Relaxed structures from a DFT study of these cases:
- an O vacancy with added H near the interface of amorphous Al2O3 on β-Ga2O3(-201)
- an O vacancy near the interface of amorphous Al2O3 on β-Ga2O3(-201)

They can include metastable forms and reference structures, such as a clean host or a free molecule. Learned potentials proposed many of the starting structures, and made any amorphous part.

A periodic cell (Al48Ga60HO161, charge +1), relaxed in r2SCAN:
270
Lattice="10.5862 0 0 0.3246 10.5813 0 0 0 25.3893" pbc="T T T"
Al 0.466 9.928 0.022
Ga 5.976 8.671 0.123
Ga 3.688 6.647 0.206
Ga 9.887 2.247 0.342
Ga 7.833 0.132 0.414
Ga 1.698 4.227 0.435
O 3.386 4.847 0.821
O 5.455 6.932 0.788
O 7.608 9.068 1.045
O 0.991 2.667 1.088
O 0.404 5.507 1.073
O 4.77 9.94 1.103
O 9.596 0.458 1.18
O 3.888 1.902 1.234
O 6.217 4.006 1.157
O 8.395 6.121 1.163
O 6.659 1.418 1.269
O 2.619 7.677 1.276
O 10.493 8.48 1.31
O 1.856 10.42 1.308
O 8.829 3.367 1.421
Ga 6.468 5.868 2.01
Ga 4.349 3.749 2.079
Ga 3.22 9.263 2.15
Ga 2.087 1.591 2.222
Ga 1.049 7.167 2.227
Ga 8.701 8.009 2.177
Ga 5.078 0.78 2.407
Ga 7.28 2.88 2.475
Ga 9.395 4.93 2.471
Ga 10.851 10.1 2.621
O 4.953 5.293 3.127
O 2.777 3.196 3.165
O 7.136 7.341 3.159
O 3.329 0.375 3.293
O 5.515 2.511 3.333
O 9.905 6.702 3.257
O 7.678 4.619 3.355
O 2.077 6.021 3.429
O 4.291 8.177 3.415
O 1.508 8.818 3.388
O 0.641 1.064 3.483
O 9.275 9.426 3.468
O 6.457 10.246 3.515
O 8.327 1.75 3.616
O 10.53 3.922 3.579
Ga 3.794 6.479 3.939
Ga 5.994 8.52 3.991
Ga 7.799 0.08 4.144
Ga 10.021 2.251 4.136
Ga 1.673 4.344 4.064
Ga 3.218 0.522 5.143
Ga 9.772 6.872 5.118
Ga 5.39 2.636 5.186
Ga 7.575 4.75 5.194
Ga 1.426 8.938 5.216
O 4.918 0.947 5.728
O 9.27 5.208 5.735
O 0.858 7.286 5.746
O 7.085 3.068 5.759
O 3.094 9.434 5.75
O 4.238 3.832 5.934
O 1.504 4.486 5.934
O 6.42 5.944 5.93
O 3.675 6.599 5.855
O 5.883 8.697 5.888
O 10.853 10.178 5.939
O 7.703 0.205 6.009
O 2.091 1.72 5.956
O 9.885 2.384 5.99
O 8.631 8.053 5.966
Ga 4.861 5.368 6.928
Ga 1.912 6.226 6.944
Ga 7.056 7.465 6.92
Ga 4.112 8.338 6.92
Ga 9.331 9.593 6.9
Ga 0.54 1.148 6.967
Ga 8.124 2.018 7
Ga 2.7 3.251 6.972
Ga 10.306 4.142 6.975
Ga 6.27 10.457 6.975
O 5.294 7.12 7.946
H 7.383 9.167 7.87
O 9.332 0.755 7.965
O 6.577 1.406 8.012
O 0.933 2.9 7.985
O 8.752 3.557 8.021
O 3.119 5.021 7.978
O 0.359 5.662 8.005
O 2.546 7.771 7.959
O 4.746 9.867 7.986
O 1.562 0.065 8.206
O 3.745 2.181 8.204
O 5.905 4.306 8.202
O 8.089 6.427 8.191
O 10.276 8.535 8.189
Ga 1.397 8.962 8.748
Ga 3.264 0.495 8.753
Ga 5.43 2.626 8.781
Ga 7.587 4.759 8.778
Ga 9.78 6.859 8.77
Ga 9.172 0.926 9.808
Ga 0.785 3.052 9.84
Ga 2.982 5.165 9.843
Ga 5.159 7.289 9.796
O 6.88 7.603 10.346
O 9.126 9.79 10.328
O 0.285 1.366 10.382
O 2.483 3.486 10.391
O 4.672 5.617 10.412
O 3.119 0.657 10.616
O 8.019 2.097 10.626
O 5.284 2.783 10.647
O 10.211 4.244 10.629
O 9.678 6.996 10.642
O 4.026 8.469 10.617
O 1.284 9.094 10.615
O 7.475 4.871 10.656
O 1.833 6.354 10.664
Ga 7.435 9.283 10.656
O 6.188 10.579 10.692
Ga 1.342 0.312 11.608
Ga 8.667 3.632 11.628
Ga 2.486 7.881 11.64
Ga 10.164 8.741 11.628
Ga 6.453 1.585 11.692
Ga 3.513 2.439 11.653
Ga 5.675 4.548 11.688
Ga 0.26 5.772 11.672
Ga 7.886 6.56 11.678
Ga 4.595 10.027 11.666
O 8.356 8.349 12.391
O 1.966 1.833 12.619
O 4.112 3.984 12.649
O 10.706 10.3 12.613
O 4.705 1.204 12.732
O 6.919 3.304 12.729
O 6.316 6.072 12.693
O 2.867 9.628 12.664
O 7.521 0.439 12.818
O 9.701 2.592 12.829
O 9.111 5.473 12.768
O 0.638 7.558 12.791
O 5.692 8.918 12.818
O 1.286 4.7 12.852
O 3.454 6.868 12.95
Ga 9.22 0.909 13.351
Ga 0.81 3.021 13.393
Ga 2.954 5.17 13.461
Ga 5.157 7.276 13.467
Ga 7.33 9.392 13.52
Al 2.78 9.751 14.441
Al 4.649 1.23 14.54
Al 6.881 3.397 14.538
Al 9.134 5.519 14.598
Al 0.556 7.659 14.616
O 4.446 10.158 14.929
O 6.291 1.767 14.985
O 1.286 0.275 15.134
O 8.543 3.898 15.053
O 0.183 5.989 15.115
O 9.071 0.991 15.181
O 0.727 2.942 15.217
O 5.661 4.551 15.202
O 2.155 8.256 15.163
O 2.875 5.07 15.266
O 8.003 6.718 15.285
O 5.332 7.395 15.309
O 7.256 9.508 15.309
O 3.511 2.33 15.362
O 9.961 8.777 15.384
Al 6.434 6.09 15.92
Al 1.839 1.739 16.019
Al 7.291 0.719 16.149
Al 4.057 3.918 16.104
Al 9.632 2.763 16.21
Al 5.536 9.066 16.196
Al 10.492 10.379 16.17
Al 1.352 5.17 16.451
Al 8.454 8.316 16.461
O 7.957 2.301 17.032
Al 2.325 8.329 16.979
O 5.617 0.156 17.056
O 0.096 1.4 17.118
O 10.467 4.193 17.186
O 1.489 6.798 17.34
O 3.935 9.068 17.263
O 8.707 10.229 17.253
O 2.643 4.185 17.43
O 6.945 5.26 17.38
O 6.734 8.091 17.351
O 1.024 9.485 17.441
O 2.588 1.054 17.552
O 5.093 3.53 17.661
O 9.303 7.199 17.705
Al 4.074 0.163 17.93
Al 6.97 3.413 18.092
Al 1.056 0.449 18.294
Al 8.215 5.939 18.372
Al 3.806 4.116 18.727
Al 0.324 7.412 18.703
Al 7.785 0.518 18.854
Al 10.212 4.094 18.923
O 8.458 4.247 18.988
Al 6.616 8.258 19.131
O 6.624 1.905 19.156
O 10.694 5.739 19.557
O 2.096 7.901 19.614
O 4.364 0.441 19.674
O 4.171 5.56 19.662
O 7.478 6.795 19.727
O 4.912 8.335 19.716
O 7.537 9.617 19.725
O 9.146 0.678 19.9
O 0.466 2.859 19.851
O 10.295 8.578 19.925
O 1.166 0.163 19.957
O 3.487 2.932 19.996
Al 3.599 7.171 20.122
Al 5.216 2.06 20.28
Al 1.94 3.055 20.818
Al 4.409 9.708 20.803
Al 10.53 1.263 20.913
Al 1.229 9.096 20.852
Al 9.057 9.587 20.883
O 5.816 3.712 20.963
Al 5.028 5.29 21.339
Al 0.326 5.808 21.308
Al 7.986 6.481 21.402
O 1.664 4.646 21.667
O 9.242 5.224 21.841
O 4.084 6.851 21.805
O 2.91 9.413 21.769
O 8.647 8.017 21.931
O 10.603 10.226 21.928
O 5.404 1.465 21.975
O 1.573 1.811 21.954
O 0.908 7.312 21.998
O 6.406 6.228 22.079
O 5.54 9.307 22.091
O 9.499 2.197 22.241
O 8.146 10.536 22.323
Al 6.161 0.058 22.749
Al 5.611 3.126 22.761
O 4.292 4.395 22.763
Al 5.483 7.63 22.829
Al 8.895 3.723 22.899
Al 9.262 0.635 23.219
Al 2.65 4.745 23.167
O 7.196 3.693 23.49
Al 3.105 9.394 23.559
Al 1.742 1.705 23.677
Al 0.982 7.356 23.732
Al 8.628 8.276 23.68
O 6.919 7.949 23.997
O 3.059 0.516 24.101
O 2.065 3.391 24.15
O 2.192 6.114 24.216
O 9.87 7.027 24.241
O 4.268 8.141 24.193
O 1.527 8.938 24.263
O 0.24 1.015 24.361
O 5.275 2.407 24.407
O 9.757 4.128 24.416
O 9.413 9.715 24.408
O 6.207 10.487 24.507
O 8.263 1.661 24.681
Al 4.493 0.961 25.139
Al 6.825 2.87 25.14
Al 9.588 5.644 25.295

A periodic cell (Al48Ga60HO161, charge +2, net moment 1 μB), relaxed in r2SCAN:
270
Lattice="10.5862 0 0 0.3246 10.5813 0 0 0 25.3893" pbc="T T T"
Al 0.45 9.935 0.025
Ga 5.961 8.675 0.135
Ga 3.674 6.66 0.215
Ga 9.87 2.25 0.34
Ga 7.813 0.136 0.416
Ga 1.686 4.232 0.446
O 3.374 4.857 0.814
O 5.44 6.942 0.798
O 7.599 9.067 1.046
O 0.978 2.664 1.076
O 0.39 5.505 1.085
O 4.761 9.947 1.107
O 9.579 0.459 1.173
O 3.876 1.909 1.233
O 6.208 4.015 1.153
O 8.384 6.126 1.174
O 6.648 1.423 1.268
O 2.607 7.688 1.286
O 10.478 8.486 1.317
O 1.837 10.425 1.302
O 8.818 3.371 1.418
Ga 6.457 5.874 2.018
Ga 4.338 3.759 2.072
Ga 2.071 1.599 2.215
Ga 1.04 7.176 2.245
Ga 8.691 8.012 2.189
Ga 3.207 9.272 2.158
Ga 5.065 0.788 2.413
Ga 7.274 2.88 2.474
Ga 9.388 4.934 2.484
Ga 10.837 10.105 2.626
O 4.94 5.299 3.127
O 2.761 3.206 3.159
O 7.129 7.349 3.18
O 3.306 0.381 3.281
O 5.503 2.527 3.318
O 9.892 6.711 3.274
O 7.67 4.615 3.353
O 2.071 6.031 3.442
O 4.29 8.187 3.437
O 1.502 8.829 3.394
O 0.629 1.07 3.481
O 9.264 9.428 3.488
O 6.446 10.258 3.533
O 8.319 1.747 3.627
O 10.518 3.923 3.591
Ga 3.791 6.485 3.956
Ga 5.99 8.533 4.011
Ga 1.663 4.351 4.076
Ga 7.79 0.084 4.17
Ga 10.013 2.251 4.155
Ga 3.155 0.548 5.122
Ga 9.755 6.889 5.137
Ga 5.359 2.688 5.16
Ga 7.574 4.718 5.191
Ga 1.439 8.943 5.225
O 4.863 0.995 5.665
O 9.244 5.227 5.747
O 3.109 9.446 5.749
O 7.066 3.046 5.754
O 0.839 7.307 5.758
O 2.053 1.747 5.948
O 4.2 3.858 5.923
O 1.484 4.504 5.944
O 6.378 5.906 5.886
O 3.673 6.623 5.872
O 5.936 8.723 5.945
O 10.863 10.2 5.929
O 9.859 2.388 6.007
O 8.612 8.062 6.039
O 7.67 0.165 6.053
Ga 4.827 5.367 6.947
Ga 7.03 7.357 6.869
Ga 9.379 9.613 6.902
Ga 6.179 10.563 6.889
Ga 0.531 1.169 6.995
Ga 8.113 2.034 7.038
Ga 2.677 3.265 6.982
Ga 10.29 4.157 6.992
Ga 1.894 6.242 6.962
Ga 4.104 8.35 6.956
O 9.323 0.757 7.992
O 6.542 1.418 7.993
O 0.921 2.912 7.997
O 8.728 3.585 8.015
O 3.107 5.031 7.988
O 0.335 5.685 7.999
O 5.312 7.129 7.962
O 2.53 7.791 7.956
O 4.758 9.898 7.972
O 1.567 0.064 8.197
O 3.741 2.183 8.182
O 5.901 4.312 8.188
O 8.057 6.454 8.212
O 10.259 8.559 8.22
H 7.406 9.3 8.232
Ga 3.258 0.508 8.769
Ga 5.412 2.644 8.794
Ga 7.572 4.77 8.814
Ga 9.767 6.871 8.79
Ga 1.393 8.972 8.784
Ga 5.191 7.262 9.847
Ga 9.209 0.909 9.867
Ga 0.8 3.05 9.866
Ga 2.993 5.159 9.866
Ga 7.346 9.387 9.869
O 0.323 1.354 10.391
O 2.51 3.468 10.39
O 4.694 5.59 10.415
O 6.879 7.699 10.422
O 9.045 9.81 10.416
O 5.863 0.011 10.612
O 3.131 0.644 10.62
O 8.046 2.122 10.612
O 5.307 2.782 10.648
O 10.223 4.25 10.619
O 1.835 6.351 10.646
O 9.672 7 10.65
O 4.015 8.454 10.592
O 1.265 9.099 10.632
O 7.481 4.905 10.669
Ga 1.366 0.288 11.63
Ga 6.493 1.543 11.647
Ga 4.649 9.992 11.625
Ga 3.542 2.421 11.662
Ga 8.679 3.665 11.651
Ga 5.709 4.54 11.708
Ga 0.271 5.773 11.675
Ga 7.903 6.639 11.718
Ga 2.47 7.878 11.652
Ga 10.096 8.74 11.67
O 1.995 1.818 12.634
O 10.72 10.293 12.627
O 4.742 1.183 12.706
O 6.943 3.303 12.729
O 4.14 3.967 12.658
O 6.335 6.075 12.703
O 8.54 8.181 12.668
O 2.896 9.618 12.663
O 7.53 0.456 12.831
O 9.725 2.588 12.825
O 1.312 4.687 12.84
O 9.131 5.42 12.768
O 0.699 7.539 12.771
O 5.689 8.92 12.829
O 3.476 6.852 12.932
Ga 9.23 0.91 13.339
Ga 0.832 3.013 13.387
Ga 7.374 9.36 13.407
Ga 2.977 5.16 13.452
Ga 5.17 7.278 13.463
Al 2.823 9.739 14.434
Al 4.687 1.223 14.503
Al 6.902 3.386 14.53
Al 9.158 5.493 14.595
Al 0.586 7.64 14.586
O 6.315 1.761 14.994
O 4.481 10.169 14.957
O 1.321 0.248 15.149
O 8.56 3.871 15.082
O 0.209 5.975 15.112
O 2.191 8.238 15.145
O 9.101 0.979 15.18
O 0.753 2.921 15.218
O 5.681 4.53 15.214
O 3.548 2.317 15.348
O 2.899 5.056 15.26
O 8.033 6.679 15.315
O 5.351 7.379 15.307
O 7.283 9.499 15.252
O 10.013 8.754 15.389
Al 6.449 6.075 15.919
Al 1.886 1.73 15.994
Al 7.349 0.675 16.071
Al 4.083 3.903 16.092
Al 9.662 2.736 16.216
Al 5.592 9.052 16.163
Al 10.536 10.352 16.15
Al 1.381 5.158 16.437
Al 8.485 8.282 16.41
Al 2.371 8.305 16.943
O 5.713 0.126 17.116
O 0.122 1.371 17.122
O 7.982 2.233 17.081
O 10.499 4.177 17.19
O 8.749 10.185 17.228
O 1.535 6.783 17.347
O 6.763 8.071 17.334
O 3.975 9.055 17.255
O 2.674 4.164 17.418
O 6.943 5.247 17.393
O 2.636 1.043 17.541
O 1.065 9.447 17.456
O 5.12 3.489 17.689
O 9.328 7.196 17.7
Al 4.123 0.144 17.91
Al 6.995 3.409 18.091
Al 1.115 0.431 18.253
Al 8.222 5.947 18.36
Al 7.702 0.48 18.722
Al 3.821 4.108 18.723
Al 0.343 7.436 18.669
Al 10.226 4.119 18.919
O 8.473 4.253 18.986
Al 6.609 8.248 19.105
O 6.656 1.897 19.209
O 10.694 5.771 19.559
O 2.062 7.917 19.645
O 4.364 0.443 19.666
O 4.154 5.563 19.66
O 7.484 6.802 19.722
O 4.906 8.334 19.712
O 7.537 9.617 19.705
O 1.063 0.197 19.936
O 9.108 0.729 19.862
O 0.454 2.892 19.885
O 10.252 8.632 19.909
O 3.478 2.937 20.006
Al 3.579 7.175 20.114
Al 5.201 2.067 20.289
Al 1.941 3.095 20.831
Al 4.407 9.709 20.796
Al 1.2 9.101 20.876
Al 8.987 9.549 20.926
Al 10.56 1.316 20.956
O 5.803 3.718 20.966
Al 5.008 5.297 21.335
Al 0.312 5.827 21.308
Al 7.963 6.476 21.397
O 1.655 4.677 21.68
O 9.229 5.237 21.841
O 4.059 6.864 21.802
O 2.887 9.454 21.756
O 8.618 8.017 21.949
O 10.559 10.253 21.906
O 5.372 1.474 21.982
O 1.557 1.831 21.959
O 0.859 7.356 21.994
O 6.383 6.237 22.073
O 5.525 9.312 22.093
O 9.461 2.204 22.21
O 8.115 10.568 22.286
Al 6.133 0.07 22.754
Al 5.592 3.136 22.765
O 4.275 4.406 22.763
Al 5.46 7.634 22.833
Al 8.872 3.741 22.896
Al 9.228 0.642 23.224
Al 2.64 4.765 23.181
O 7.18 3.703 23.488
Al 3.089 9.409 23.556
Al 1.732 1.718 23.692
Al 0.96 7.37 23.736
Al 8.605 8.251 23.713
O 6.894 7.945 24.004
O 3.046 0.527 24.103
O 2.051 3.406 24.152
O 2.172 6.136 24.215
O 4.247 8.152 24.192
O 0.217 1.025 24.345
O 9.854 7.019 24.252
O 1.505 8.955 24.252
O 5.263 2.413 24.409
O 9.742 4.125 24.41
O 9.386 9.715 24.392
O 6.199 10.491 24.51
O 8.245 1.661 24.667
Al 4.482 0.968 25.145
Al 6.81 2.881 25.142
Al 9.575 5.634 25.308

A periodic cell (Al48Ga60HO161, charge +3), relaxed in r2SCAN:
270
Lattice="10.5862 0 0 0.3246 10.5813 0 0 0 25.3893" pbc="T T T"
Al 0.46 9.937 0.035
Ga 5.966 8.681 0.138
Ga 3.681 6.662 0.216
Ga 7.828 0.143 0.432
Ga 9.879 2.252 0.352
Ga 1.689 4.236 0.447
O 3.382 4.858 0.804
O 5.453 6.945 0.788
O 7.607 9.069 1.04
O 0.985 2.67 1.076
O 6.212 4.018 1.15
O 0.398 5.515 1.079
O 4.765 9.954 1.103
O 9.588 0.465 1.181
O 3.88 1.915 1.233
O 8.389 6.134 1.174
O 6.654 1.428 1.268
O 2.614 7.693 1.282
O 10.485 8.49 1.317
O 1.844 10.429 1.304
O 8.82 3.378 1.416
Ga 6.467 5.878 2.019
Ga 4.342 3.763 2.074
Ga 2.075 1.604 2.221
Ga 1.046 7.18 2.246
Ga 8.697 8.016 2.194
Ga 3.21 9.276 2.165
Ga 5.07 0.795 2.421
Ga 7.278 2.885 2.482
Ga 9.392 4.941 2.486
Ga 10.843 10.109 2.636
O 4.941 5.31 3.116
O 2.764 3.214 3.156
O 7.13 7.357 3.175
O 3.312 0.385 3.281
O 5.505 2.535 3.318
O 9.895 6.716 3.274
O 7.67 4.622 3.352
O 2.077 6.034 3.438
O 4.296 8.191 3.434
O 1.509 8.831 3.394
O 0.635 1.076 3.482
O 9.267 9.433 3.486
O 6.453 10.26 3.528
O 8.324 1.75 3.625
O 10.522 3.926 3.587
Ga 3.793 6.492 3.961
Ga 5.994 8.538 4.016
Ga 1.665 4.356 4.078
Ga 7.794 0.088 4.173
Ga 10.017 2.256 4.159
Ga 3.157 0.548 5.125
Ga 9.756 6.889 5.14
Ga 5.36 2.689 5.165
Ga 7.575 4.719 5.194
Ga 1.442 8.942 5.229
O 4.866 0.994 5.662
O 9.247 5.225 5.745
O 3.112 9.445 5.748
O 7.069 3.045 5.752
O 0.842 7.305 5.757
O 2.053 1.748 5.947
O 4.2 3.86 5.92
O 1.484 4.505 5.944
O 6.376 5.907 5.882
O 3.674 6.624 5.872
O 5.938 8.724 5.946
O 10.863 10.201 5.926
O 9.859 2.389 6.009
O 8.612 8.062 6.037
O 7.671 0.166 6.054
Ga 4.827 5.367 6.947
Ga 7.03 7.357 6.868
Ga 9.38 9.613 6.9
Ga 6.179 10.563 6.89
Ga 0.531 1.169 6.994
Ga 8.113 2.033 7.04
Ga 2.676 3.266 6.981
Ga 10.29 4.156 6.994
Ga 1.893 6.241 6.964
Ga 4.104 8.35 6.959
O 9.323 0.755 7.993
O 6.541 1.417 7.994
O 0.92 2.911 7.998
O 8.727 3.584 8.017
O 3.106 5.03 7.988
O 0.333 5.684 8.001
O 5.311 7.127 7.961
O 2.529 7.791 7.957
O 4.758 9.898 7.974
O 1.564 0.065 8.198
O 3.739 2.184 8.182
O 5.899 4.312 8.189
O 8.054 6.454 8.213
O 10.255 8.559 8.221
H 7.404 9.295 8.234
Ga 3.255 0.509 8.767
Ga 5.41 2.643 8.793
Ga 7.57 4.77 8.813
Ga 9.763 6.87 8.789
Ga 1.389 8.972 8.781
Ga 5.189 7.255 9.844
Ga 9.205 0.904 9.865
Ga 0.797 3.045 9.863
Ga 2.99 5.152 9.864
Ga 7.343 9.38 9.867
O 0.318 1.351 10.395
O 2.505 3.463 10.396
O 4.689 5.586 10.42
O 6.872 7.695 10.43
O 9.04 9.806 10.421
O 5.86 0.003 10.616
O 3.127 0.641 10.619
O 8.043 2.114 10.613
O 5.303 2.776 10.649
O 10.219 4.243 10.621
O 1.831 6.343 10.648
O 4.013 8.446 10.594
O 1.259 9.095 10.631
O 7.476 4.901 10.671
O 9.666 6.995 10.65
Ga 1.36 0.281 11.625
Ga 6.489 1.536 11.644
Ga 8.675 3.657 11.648
Ga 2.464 7.872 11.646
Ga 4.642 9.988 11.62
Ga 3.539 2.412 11.661
Ga 5.705 4.531 11.705
Ga 0.264 5.767 11.671
Ga 7.899 6.63 11.716
Ga 10.091 8.734 11.668
O 1.992 1.806 12.641
O 10.716 10.286 12.633
O 4.737 1.175 12.708
O 6.938 3.297 12.728
O 4.137 3.958 12.663
O 6.331 6.066 12.712
O 8.535 8.172 12.674
O 2.889 9.611 12.657
O 7.523 0.453 12.836
O 9.716 2.586 12.831
O 1.301 4.682 12.844
O 9.123 5.412 12.771
O 0.691 7.532 12.768
O 5.677 8.92 12.839
O 3.466 6.849 12.935
Ga 9.223 0.905 13.339
Ga 0.827 3.005 13.385
Ga 2.97 5.154 13.443
Ga 7.369 9.356 13.403
Ga 5.161 7.272 13.459
Al 2.809 9.726 14.423
Al 4.682 1.214 14.504
Al 6.895 3.377 14.523
Al 9.151 5.479 14.594
Al 0.572 7.634 14.577
O 6.308 1.758 15.001
O 4.468 10.153 14.951
O 8.547 3.861 15.096
O 0.201 5.968 15.113
O 2.178 8.228 15.14
O 1.312 0.231 15.158
O 9.092 0.981 15.184
O 0.749 2.909 15.218
O 5.672 4.52 15.217
O 2.888 5.043 15.254
O 8.029 6.668 15.326
O 5.344 7.372 15.307
O 7.274 9.492 15.251
O 3.541 2.301 15.355
O 10.003 8.747 15.388
Al 6.436 6.067 15.912
Al 1.876 1.716 16
Al 7.333 0.663 16.078
Al 4.073 3.893 16.078
Al 9.659 2.72 16.213
Al 5.585 9.044 16.158
Al 10.512 10.345 16.157
Al 1.371 5.146 16.425
Al 8.475 8.291 16.411
Al 2.361 8.298 16.932
O 5.683 0.127 17.091
O 0.114 1.359 17.125
O 7.983 2.21 17.111
O 10.498 4.167 17.186
O 8.747 10.178 17.221
O 1.534 6.77 17.342
O 6.763 8.076 17.334
O 3.962 9.047 17.252
O 2.678 4.164 17.416
O 6.929 5.248 17.394
O 2.619 1.032 17.547
O 1.047 9.428 17.468
O 5.124 3.49 17.689
O 9.328 7.2 17.705
Al 4.108 0.137 17.908
Al 6.995 3.418 18.085
Al 1.098 0.418 18.264
Al 8.21 5.956 18.359
Al 7.774 0.526 18.74
Al 3.821 4.115 18.723
Al 0.358 7.42 18.663
Al 10.221 4.115 18.913
O 8.466 4.261 18.981
Al 6.618 8.277 19.102
O 6.632 1.913 19.2
O 10.698 5.766 19.556
O 2.062 7.903 19.644
O 4.356 0.446 19.665
O 4.171 5.566 19.657
O 7.485 6.82 19.721
O 4.907 8.346 19.701
O 7.539 9.648 19.694
O 9.121 0.714 19.881
O 0.452 2.884 19.872
O 10.261 8.615 19.919
O 1.099 0.173 19.951
O 3.477 2.944 20.007
Al 3.591 7.178 20.1
Al 5.177 2.058 20.286
Al 1.931 3.091 20.826
Al 4.41 9.711 20.796
Al 10.531 1.307 20.926
Al 1.219 9.095 20.898
Al 8.992 9.623 20.904
O 5.798 3.714 20.962
Al 5.019 5.311 21.334
Al 0.32 5.827 21.304
Al 7.976 6.504 21.394
O 1.66 4.677 21.675
O 9.233 5.255 21.84
O 4.077 6.875 21.79
O 2.899 9.444 21.765
O 8.627 8.055 21.933
O 10.569 10.252 21.914
O 5.367 1.478 21.982
O 1.547 1.828 21.953
O 0.869 7.363 21.988
O 6.397 6.244 22.075
O 5.54 9.316 22.082
O 9.474 2.218 22.223
O 7.798 0.011 22.304
Al 6.136 0.077 22.754
Al 5.595 3.134 22.771
O 4.285 4.409 22.754
Al 5.47 7.647 22.831
Al 8.877 3.757 22.901
Al 9.243 0.653 23.238
Al 2.644 4.762 23.179
O 7.181 3.697 23.485
Al 3.096 9.411 23.566
Al 1.733 1.718 23.688
Al 0.969 7.374 23.737
Al 8.625 8.274 23.705
O 6.911 7.964 23.993
O 3.049 0.531 24.1
O 2.057 3.405 24.148
O 2.184 6.141 24.203
O 9.86 7.03 24.241
O 4.261 8.156 24.188
O 1.513 8.957 24.254
O 0.223 1.03 24.35
O 5.27 2.404 24.413
O 9.743 4.142 24.41
O 9.399 9.727 24.399
O 6.195 10.497 24.506
O 8.255 1.668 24.676
Al 4.476 0.959 25.158
Al 6.822 2.878 25.155
Al 9.581 5.65 25.308
